Formula & Space group & System & Theory & Calculated E_g [eV] \\
\hline
(10-10) GeNi2Zn2 surface & P-3m1, trigonal & 10.2 Å thin film & HSE06 & 0.00 \\
Ir2MgZn6 & - & (11-20)-oriented slab, approximately 7 Å in thickness, {10-10}-oriented in the parent hexagonal frame, cadmium in place of the outermost zinc & HSE06 & 0.00 \\
HfN & - & (11-20) film, about 8 Å thick, with Mo for the outermost Hf & PBEsol & 0.00 \\
Zn2SnSiN4 & Pmn21 & (110) surface, 8.4 Å film & TASK & 1.44 \\
(100) AuCo2Hf2 surface & P4/mbm, tetragonal & 6.9 Å thin film & HSE03 & 0.00 \\
(001) GaTeY2 surface & Cmcm, orthorhombic & 4.1 Å thin film & HSE06 & 0.00 \\
Ti5ZnSb2 & I4/mcm & (101) surface, 4.6 Å film & LDA & 0.00 \\
(001) La4Se5Y surface & I4/m, tetragonal & 11.9 Å thin film & HSE12s & 0.00 \\